Calculated properties

formula	space group	functional	formation energy [eV per atom]
hexagonal ErPdSn	No. 189	PBEsol	-0.94
orthorhombic Nb₆Mo₂WPt₃	No. 71	PET-OMat-S (machine-learned potential)	-0.18